First-principles data

[HSE06@PBE] KSbF6 (Fm-3m, #225), (0 0 1) surface plane, 4.5 Å film: VBM depth below vacuum = 11.27 eV